We ran RPBE//r2SCAN+rVV10 on the reaction HF(g) → F(surface) + 1/2 H2(g) on initially clean TiN(100) after adsorption of 22.4 F atoms per nm² (0.71 nm² surface cell) (remark: not checked against measurements; a rebuilt layer, which a real surface needn't reach; the slab may be too thin) and found that its coverage-averaged reaction energy, 0 → this coverage is -0.83 eV.

When the reaction ZnEt2 → ZnEt* + Et* (ZnEt2 = diethylzinc) at a full inhibitor layer of (dimethylamino)trimethylsilane (bound by SiMe3(NMe2) → SiC5H14N* + ½ H2; 2.0 per nm²), less one molecule per cell, on clean Mo(110) surface (1.54 nm² surface unit cell, gas-phase pressure of 10 Pa) is calculated with transition-state theory on optB88-vdW//r2SCAN+rVV10 (remark: not checked against measurements; from a constrained structure, not a true saddle; with estimated vibrations), the log10(r_net / s⁻¹) per site at 150 °C, competing reactions neglected is 4.4, the log10(r_net / s⁻¹) per site at 250 °C, competing reactions neglected is 4.3 and the log10(r_net / s⁻¹) per site at 350 °C, competing reactions neglected is 4.3.

When Mo-site-doped 2H-MoSe2 (P63/mmc) with an atomic ratio Re/(Mo + Re) of 2% (3.2×10²⁰ cm⁻³) (ordered uncharged dopants in a bulk layered crystal, r2SCAN+rVV10-optimized lattice of the undoped material, spin-orbit effects ignored) is calculated with TASK on r2SCAN+rVV10 geometries (remark: not checked against measurements; its carriers are neither clearly free nor bound), the total moment μ_tot per dopant is 0.65 Bohr magnetons, the local magnetization on Re is 0.25 Bohr magnetons and the magnetic moment on the ligands of Re is 0.00 Bohr magnetons.

When the gas-phase dissociation GeMe(OH)2 → GeMe(OH) + OH is calculated with PBE0-D3(BJ)//ωB97X-D3(BJ) (remark: not checked against measurements), the bond dissociation energy D_0 is 2.74 eV.

When polar orthorhombic (Pca21) HfO2 with Ce on 6.25% of the cation sites ((111) film at +2% biaxial strain, one quasi-random Hf30Ce2O64 cell, uniform polarization reversal through the tetragonal structure) is calculated with r2SCAN+rVV10, the VTS per cation is 34.22 Å^3 and the calculated band gap (at the transition state) is 2.50 eV.

When an O atom (neighbours Ga at 1.87 Å (which has 3 O), Zn at 2.08 Å (5 O), In at 2.12 Å (6 O), In at 2.28 Å (6 O); 3.2 Å from the defect) at an O vacancy (charge +1; the missing O was bonded to 1 In, 1 Ga and 1 Zn; nearest metals Ga at 1.9 Å, Zn at 2.4 Å, In at 2.5 Å, Zn at 2.9 Å and In at 3.5 Å) in non-crystalline In–Ga–Zn oxide with [In]:[Ga]:[Zn] = 4:2:3 is calculated with LAK on r2SCAN geometries (remark: not checked against measurements; a learned potential made the glass; it may ionize in a larger cell; this form is never the stable one in HSE06), the isotropic hyperfine interaction constant of the ¹⁷O nucleus is -52.1 MHz, the principal value of A(¹⁷O) with the smallest magnitude is -44.0 MHz, the ¹⁷O hyperfine principal value (intermediate in magnitude) is -44.2 MHz and the principal value of A(¹⁷O) with the largest magnitude is -68.2 MHz.

When an In atom (bonded to 5 O at 2.09 to 2.26 Å) in amorphous In-Ga oxide (In:Ga = 1:1) (defect-free, quenched sample 3) is calculated with r²SCAN (remark: such values missed their lab check, which had only other elements; a learned potential made the glass; the sign means little, as η is near 1), the ¹¹⁵In quadrupole coupling C_Q (eQV_zz/h) is 209 MHz and the quadrupolar asymmetry parameter ηQ is 0.91.

When gaseous RuH(CO)⁺ (triplet, cation of: carbonylhydridoruthenium) is calculated with PBE0-D3(BJ)//ωB97X-D3(BJ) (remark: the singlet is spin-contaminated, so the true gap is probably about twice this), the triplet-to-singlet electronic energy change is 0.30 eV.

We ran rev-vdW-DF2 on an ordered monolayer of the phosphonic acid C18H39O3P (R-PO(OH)2 → RPO3H* + ½ H2, R = octadecyl) on bare Cu(100) surface (4.51 molecules/nm², 2 per cell) and found that its number of gauche dihedrals in the tail chains is 0 per cell, its mean molecule–substrate bond count is 2.5 per molecule and its average O(molecule)–Cu(surface) bond distance is 2.05 Å.

We ran rev-vdW-DF2 on the band of the antisymmetric deformation of GeH3 bonded to Ge (2 modes per cell) at the reacting site before the step GeH3* → GeH* + H2(g) (at the two atoms of one dimer (Ge-GeH3 and Ge-H)) on Si (001) (2×1 phase, H-capped elsewhere) (cell area 2.4 nm²) (remark: not checked against measurements) and found that its absolute IR intensity A per cell (E-field perpendicular to the surface) is 1.5 km/mol.

We ran HSE06 on r2SCAN+rVV10 geometries on Zn-Si codoped zincblende AlN with 12.5% and 12.5% of the cations replaced, respectively (unstressed, disorder represented by a single Al36Zn6Si6N48 quasirandom cell) (remark: not checked against measurements) and found that its total energy difference with respect to the wurtzite phase is -7.4 meV per formula unit.

We ran r2SCAN+rVV10 on a free-standing (001) film of 2 cation layers cut from polar orthorhombic (Pca21) HfO2 (polar axis c, with 2 × (O replaced by 2 F) on each face per 26 Å² cell, faces named by its polarization as cut) (remark: not checked against measurements; the film left that phase as it relaxed, and what it became depends on the search) and found that its average bond length d_avg of F coordinated to 2 metal atoms at the surface with negative polarization charge is 2.10 Å, its avg. F Bader charge (bound to 2 cations, negative polar face) is -0.74 e, its average bond length d_avg of O coordinated to 3 metal atoms at the surface with negative polarization charge is 2.06 Å and its avg. O Bader charge (bound to 3 cations, negative polar face) is -1.28 e.